* hcp Ag in P6<sub>3</sub>/mmc: mBEEF mean density of states in a window of roughly ±0.4 eV centred on E<sub>F</sub> 0.270 states/eV per atom
* TiNb<sub>2</sub>Ga<sub>4</sub> in I4/mmm: optB88-vdW mean density of states in a window of roughly ±0.4 eV centred on E<sub>F</sub> 0.434 states/eV per atom
* Ca<sub>5</sub>InGa<sub>2</sub> in I4/mcm, zinc incorporated on the gallium sublattice (Zn<sub>Ga</sub>), Zn doping level: 12.5%: r2SCAN+D3(BJ) mean density of states in a window of roughly ±0.4 eV centred on E<sub>F</sub> 0.737 states/eV per atom
* Pt<sub>2</sub>Cu<sub>2</sub>Al in R-3m: r2SCAN meta-GGA mean density of states in a window of roughly ±0.4 eV centred on E<sub>F</sub> 0.533 states/eV per atom
* Y<sub>21</sub>Se<sub>12</sub>Cl<sub>2</sub> in P-1, middle pair: HISS mean density of states in a window of roughly ±0.4 eV centred on E<sub>F</sub> 0.561 states/eV per atom
* Ti<sub>5</sub>GeSb<sub>2</sub> in I4/mcm: BEEF-vdW mean density of states in a window of roughly ±0.4 eV centred on E<sub>F</sub> 0.902 states/eV per atom
* CuRu<sub>5</sub>Pt<sub>2</sub>Zn<sub>2</sub> in C2: r2SCAN+SOC mean density of states in a window of roughly ±0.4 eV centred on E<sub>F</sub> 1.027 states/eV per atom
* Co<sub>3</sub>NiCu<sub>4</sub> in P3m1, manganese incorporated on the cobalt sublattice (Mn<sub>Co</sub>) (site 1 of 3), Mn doping level: 8.33%: DFT (PBEsol) mean density of states in a window of roughly ±0.4 eV centred on E<sub>F</sub> 0.930 states/eV per atom, DOS spin polarization near E<sub>F</sub> -51.37 %, net spin magnetization integrated over the cell 21.52 μB, largest atomic spin magnetic moment 2.853 μB